First-principles data

GaN (P63mc), interstitial Li at the threading edge (a-type) dislocation, Burgers vector 1/3⟨11-20⟩, line along [0001], glide plane (1-100), core structure: 8 ring, one defect per 10.4 Å of line
functional: dielectric-dependent r²SCAN hybrid on r²SCAN geometries
remark: the same calculation in r2SCAN missed its lab check in Si; the clean core has a lower form, which was corrected for; the core shifts or is rebuilt, so it depends on the defects' spacing
dislocation binding energy of the defect with charge +1, positive if attractive: 2.26 eV

hydrogen adatom on the (211) face of iridium with a pre-existing adlayer of 1.6 2,4-pentanedionate ligands per nm², 1.82 nm² cell, acac: acetylacetonate
functional: optB88-vdW//rev-vdW-DF2
remark: the same calculation in rev-vdW-DF2 missed its lab check on clean surfaces; the layer has a lower arrangement that the search missed; the search may have missed a lower arrangement of the layer
formation energy with H2(g) as the reference state: -0.69 eV

heavily doped GaP (F-43m) with 3.12% substitution of P by S ([S] = 7.7×10²⁰ cm⁻³), periodic array of neutral dopants, at the undoped r2SCAN lattice, no spin-orbit coupling
functional: DFT-r2SCAN
remark: the same calculation in HSE06 missed its lab check
theoretical band gap change of the undoped host at the same electron concentration in a jellium background: -0.009 eV

monoclinic HfO2 (P21/c), Ti on Hf's site next to interstitial Li, net spin 1 μB at charge +2 and 0 μB at charge +1
functional: DD-r²SCAN
remark: the same atoms are lower as another defect; from an extrapolated curve; such values missed their lab check
Franck–Condon energy E_FC in final charge state +2, from the ground-state geometry of initial charge state +1: 1.21 eV
Huang-Rhys parameter for charge state +2, from the relaxed geometry of charge state +1: 35

borosilicate glass with an atomic ratio B:Si = 4:15 (modeled as Si30B8O72), reaction B-O + HCl → B-Cl + H-O of one molecule with one B-O bond, at one 1.36 Å bond picked as typical, with the attacked B bonded to 3 O, and the leaving O to 1 B and 1 Si at an angle of 149° to the bond
functional: r²SCAN on r²SCAN+rVV10 geometries
remark: not checked against measurements; the glass is a bond-switching model
ΔE(free molecule + empty glass → pre-reaction complex): -0.02 eV

pristine (100) face of TiN, ordered monolayer of the carboxylic acid C12H24O3 (R-COOH → RCOO* + ½ H2, R = 11-hydroxyundecyl), 4.48 molecules per nm², 2 per cell
functional: optB88-vdW on rev-vdW-DF2 geometries
remark: not checked against measurements
monolayer formation energy per molecule from the uncoated substrate and the vapor (negative values favorable): -3.81 eV

one Cl atom replacing one O atom in amorphous In-Ga-Zn oxide (In:Ga:Zn atomic ratio 2:2:1), mean over sites
functional: DFT-r2SCAN
remark: a learned potential made the glass; not checked against measurements; a lower hop is often missed; one hop doesn't show how mobile it is; the sites that gave a value needn't be typical
minimum hopping barrier E_b of Cl in charge state +1: 1.12 eV

Pd (#225), in tension along [111], other stresses relaxed
functional: DFT-r2SCAN
remark: a lower, probably false magnetic state was set aside
separation of the neighboring palladium atoms pulled apart most under tensile loading to 0% strain: 2.765 Å
separation of the neighboring palladium atoms pulled apart most under tensile loading to 1% strain: 2.780 Å
separation of the neighboring palladium atoms pulled apart most under tensile loading to 2.5% strain: 2.804 Å
separation of the neighboring palladium atoms pulled apart most under tensile loading to 5% strain: 2.845 Å
separation of the neighboring palladium atoms pulled apart most under tensile loading to 7.5% strain: 2.887 Å

the aqueous equilibrium [Co(C3H4N2)(H2O)5]³⁺ ⇌ [Co(C3H4N2)(OH)(H2O)4]²⁺ + H⁺, ligand, in any protonation state: imidazole
functional: r²SCAN-D4/SMD//B3LYP-D4 with 12 explicit outer waters
remark: the same calculation in ωB97M-V/SMD missed its lab check; the method's mean absolute error on like measurements is 2.6 log units; a species may have a lower form
acid dissociation exponent at 25 °C: 1.9

reaction Ru(C2H5)Cp(CO)2* → Ru(C2H5)(CO)2* + (Cp)* on Ru(10-15) precovered with 11.8 H per nm², 1.69 nm² cell
functional: harmonic transition-state theory on RPBE//rev-vdW-DF2
remark: the barrier may be too high, as the path starts above the reactants' lowest state; DFT didn't follow the whole path; may be too fast, as any rise to the separated fragments isn't counted
log₁₀ of the reaction probability per gas-surface collision at 300 °C, without blocking by the layer: -23.1

otherwise bare InSb(110), reaction Cl* + H* → HCl(g) (recombinative desorption) at two bonded surface atoms (In-Cl and Sb-H), 1.80 nm² cell
functional: transition-state theory on r²SCAN+rVV10
remark: this method missed its lab check on barriers
log10 of the rate coefficient for crossing the barrier, in s⁻¹, at 300 °C: 3.8
log10 of the rate coefficient for crossing the barrier, in s⁻¹, at 400 °C: 5.1
log10 of the rate coefficient for crossing the barrier, in s⁻¹, at 500 °C: 6.1

clean α-Al2O3(0001), C atom (bonded to 2 F, and to Al of the surface) of intact adsorbed CF2, coverage 0.73 per nm²
functional: r²SCAN+rVV10
remark: at best metastable, as a reacted form is lower
interatomic distance between bonded C and F atoms: 1.30 Å
bond length between adsorbate C and surface Al: 2.02 Å
vertical distance above the highest heavy atom of the adsorbate-free surface: 1.9 Å

Ag solute at the bcc Mo Σ3 (110) twist boundary, substituting for Mo, 2.37 solute atoms per nm²
functional: r²SCAN + Landauer transport
remark: this method missed its lab check on pure metals' clean boundaries; may not be converged
segregation-induced change in GB specific resistance: 0.149 fΩ m²
RA: 0.909 fΩ m²
mean electron reflectivity: 51.3 %
Landauer conductance per unit area: 0.5638 ×10¹⁵ S/m²

α-cristobalite SiO2(101) surface with 4.9 single silanol groups per nm², C atom (in a molecule with no bond to the surface; bonded to 3 H and C; one of 3 alike) of intact adsorbed Sb(OEt)3, coverage 0.61 per nm²
functional: r²SCAN+rVV10
interatomic distance between bonded C and H atoms: 1.09 Å
d(C–C): 1.51 Å
vertical distance above the highest heavy atom of the adsorbate-free surface: 2.9 Å

bare Rh(111), band of the C-H stretch of CH2 bonded to C and two Rh (the lower in wavenumber of 2 such; one mode per cell) at the reacting site before the step Et* + H* → C2H6 (earlier: C2H6 dissociates at a bond to H), 1.0 nm² cell
functional: r²SCAN+rVV10
mean bond length ⟨r⟩ of the stretching bonds: 1.164 Å
bond-parallel Cartesian force constant k_∥ between the two bonded atoms: 15.4 eV/Å²

cubic Y2O3 (Ia-3), F on O's site next to F on O's site, charge -1, spin 1/2, about C1 symmetry, nucleus: Y with 6 O at 2.25 to 2.37 Å, 3.65 Å from the atom with the most spin
functional: DD-PBE0 on HSE06 geometries
remark: hardly checked against measurements for such a metal; the orbital term is left out, and may be large; the isotropic part lacks core polarization
isotropic part of the ⁸⁹Y hyperfine tensor: -18.9 MHz
⁸⁹Y dipolar hyperfine coupling constant T (A∥ = A_iso + 2T): -3.09 MHz

InSb (F-43m) with Te on 6.25% of the Sb sites (9.0×10²⁰ cm⁻³), periodic array of neutral dopants, at the undoped r2SCAN+rVV10 lattice, no spin-orbit coupling
functional: DFT-r2SCAN
remark: the same calculation in HSE06 missed its lab check; the sampled k-points may miss some valleys
shift of the absorption edge to higher energy in the dopant-free host with the same number of extra electrons in jellium: 1.145 eV
Drude effective mass of the pure host with as many conduction electrons on a homogeneous positive background: 0.204 m_e
Drude plasma frequency of the pristine host with the same electron concentration and a uniform compensating background: 2.47 eV

IrAl3 (P63/mmc), Na3As-type structure, in shear on (0001) along [-12-10], other stresses relaxed
functional: RPBE
remark: past the first instability in r2SCAN
true shear stress at a shear strain of 21%: 7.51 GPa
true shear stress at a shear strain of 24.5%: 8.01 GPa
true shear stress at a shear strain of 28%: 8.40 GPa
true shear stress at a shear strain of 31.5%: 8.34 GPa
true shear stress at a shear strain of 35%: 7.68 GPa

Si(100)-(2×1), with one H on each dimer atom, etch step (*Si)2(*SiH)Si• + SF4(g) → (*Si)2(*SiH)SiF + SF3(g) (the dangling bond taking F from SF4), 1.18 nm² cell
functional: r²SCAN+rVV10
remark: a structure isn't fully relaxed
Δμ_⊥ per cell (outward positive, post-step minus pre-step surface, any gas product gone): -0.12 e Å

layered hexagonal (held flat) Al0.75Sc0.25N with Zn on 4.17% of the cation sites and Hf on 4.17% of the cation sites, stress-free, one quasi-random Al32Sc12Hf2Zn2N48 cell
functional: r²SCAN+rVV10
remark: not checked against measurements
energy relative to the wurtzite-type (B4) structure: 94.0 meV per formula unit

clean monoclinic ZrO2(-111) surface, N atom (bonded to 3 C, and to Zr of the surface) of intact adsorbed NMe3, coverage 0.75 per nm²
functional: r²SCAN ΔSCF on r²SCAN+rVV10 geometries
remark: its lab check passed, but had no case like this
N 1s BE (vs. E_vac of the adsorbate-free surface, one-point calibration to experiment): 405.35 eV

unpassivated germanium (100) in the p(2×2) tilted-dimer structure, C atom (in CH3; bonded to 3 H, and to Ge of the surface; one of 2 alike) of the adsorbed product of the step InMe2* → InMe* + Me* (earlier: InMe3 dissociates at its bond to Me), coverage 0.78 per nm²
functional: r²SCAN on r²SCAN+rVV10 geometries
remark: the product may have lower forms
initial-state Bader charge of C (no core hole): -0.27 e
final-state Bader charge of C, including the core-hole charge: -1.20 e
Bader electrons gained by the adsorbate upon core-hole creation (overestimates the charge transfer): 0.40
range of initial-state C 1s core-level shifts among like atoms (max − min): 0.14 eV

pristine cobalt (0001) substrate, surface Co atom (bonded to 9 Co, and to Cl of the adsorbate; level with the adsorbate-free surface's top heavy atom; one of 3 alike) beside the adsorbed product of the step SiCl4 → SiCl3* + Cl*, coverage 1.19 per nm²
functional: r²SCAN ΔSCF on r²SCAN+rVV10 geometries
remark: its lab check passed, but had no case like this; the product may have lower forms; about the mean of a spin-split line
Co 2p3/2 CLS relative to the substrate component: -0.18 eV
initial-state term of ΔE_B(Co 2p3/2) relative to the substrate line: -0.17 eV
screening component of the substrate-referenced cobalt 2p3/2 binding-energy shift: -0.01 eV

4H-SiC (P63mc), N on C's site next to interstitial N, in its lowest form at each charge
functional: DD-r²SCAN
remark: the pair may not be bound; not checked against measurements
relaxation volume in charge state +2 with the Fermi level at the valence band maximum: 7.5 Å^3
relaxation volume (charge state +2, electron reservoir at the CBM): 8.4 Å^3
linear strain dependence of the formation energy under in-plane biaxial tension on (001), defect charge +2, Fermi level pinned at the valence band edge: -266 meV/%
dE_f/dε for uniaxial stress ∥ [100] (ε > 0 in tension, q = +2, E_F = E_VBM, min. over orientations): -147 meV/%
strain coefficient of the formation energy (tension positive) for uniaxial loading along [100] with free lateral relaxation, most positive over orientations, charge +2, Fermi level at E_V: -24 meV/%

hydroxylated wurtzite ZnO(0001), with 5.6 bridging OH per nm², reaction O-ZnCl* + H2O → O-Zn(OH)* + HCl (co-reactant's ligand exchange; following O-H* + ZnCl2 → O-ZnCl* + HCl; the grafted Zn is bonded to one O and one OH of the surface), 1.08 nm² cell
functional: r²SCAN+rVV10
remark: the polar slab has an unscreened field; the reference surface relaxed to a lower form; the surface rearranged as it relaxed
slab HOMO energy vs. vacuum before reaction: -5.41 eV
position of the initial slab's lowest empty electronic state relative to E_vac: -4.28 eV

zircon-type HfSiO4, nearest-neighbor N(O)–Ti(Hf) pair, in its lowest form at each charge
functional: DFT-HSE06
remark: the supercell may bias an open shell's anisotropy; not checked against measurements
dE_f/dε for biaxial strain in the (001) plane, tension positive, q = 0: 123 meV/%
rate of change of the formation energy with uniaxial-stress tensile strain along [100], q = 0, lowest value over orientations: 43 meV/%
strain derivative of the defect formation energy for uniaxial stress along [100] (tensile strain positive), charge state 0, maximum over defect orientations: 74 meV/%

gaseous Ta(CH2SiMe3)Cl4, name: tetrachloro(trimethylsilylmethyl)tantalum
functional: binary-encounter-Bethe (BEB) theory on G0W0 levels//ωB97X-D3(BJ)
remark: not checked against measurements
Maxwell-averaged electron ionisation rate coefficient ⟨σv⟩ at T_e = 2 eV: 6.4e-16 m³/s
Maxwell-averaged electron ionisation rate coefficient ⟨σv⟩ at T_e = 3 eV: 6.2e-15 m³/s
Maxwell-averaged electron ionisation rate coefficient ⟨σv⟩ at T_e = 5 eV: 4.5e-14 m³/s
Maxwell-averaged electron ionisation rate coefficient ⟨σv⟩ at T_e = 10 eV: 2.4e-13 m³/s

amorphous multicomponent oxide with In, Ga and Zn cations in a mole ratio of 1:3:2, O atom (bonded to 1 In, 1 Ga and 2 Zn; 3.66 Å from the defect) at an O vacancy holding one H (charge +1; as H on metal; the missing O was bonded to 1 Ga and 3 Zn; nearest metals Zn at 1.9 Å, Zn at 1.9 Å, Ga at 2.4 Å, Zn at 3.0 Å and Ga at 3.4 Å)
functional: DFT-r2SCAN
remark: not checked against measurements; a learned potential made the glass; without the cell's charged background, about 0.2 eV higher per unit of positive charge; with the core hole its sign may differ
O 1s XPS binding energy shift (initial-state approximation) referenced to the mean of all O sites in the defect-free film: 0.18 eV
initial-state contribution to the O 1s binding energy shift, referenced to the same atom with no defect present: 0.14 eV

added Ir atom in a-Sc2O3, mean over cells' lowest sites
functional: r²SCAN+rVV10 on r²SCAN geometries
remark: not checked against measurements; a learned potential made the glass
(3+/2+) thermodynamic transition level above the valence band edge: 1.74 eV
(2+/+) thermodynamic transition level above the valence band edge: 1.82 eV
(+/-) thermodynamic transition level above the valence band edge: 2.74 eV

cleavage of the B–O bond in the borosilicate glass model cluster B(OH)2-OSi(OH)3 by aqueous HF, 1 further explicit water, etchant at 1 mol/L, an alternative to the lowest path found, associative path
functional: r²SCAN-D4/SMD//B3LYP-D4
remark: this method missed its lab check
Gibbs free energy barrier at 25 °C (largest rise from the reactants or any preceding minimum): 63.1 kJ mol⁻¹

CF2=CF-CF=CF2 adsorbed on pristine Ta(110), coverage 0.81 per nm², intact
functional: r²SCAN+rVV10
remark: this method missed its lab check; at best metastable, as a reacted form is lower in r2SCAN+rVV10
adsorption energy E_ads (negative = exothermic): -0.55 eV

O-vacancy defect close to the Al2O3-on-GaAs(001) interface (GaAs termination: As), 4.0 Å into the amorphous Al2O3 from interface 1, the upper As-terminated (001) face of GaAs against Al2O3, at a site bonded to 3 Al, Fermi level at the VBM of GaAs, against O2 molecules
functional: DFT-r2SCAN
remark: one site in one model; not converged with the cell's size; not checked against measurements
defect formation energy in charge state +1: 5.79 eV
defect formation energy in charge state 0: 5.34 eV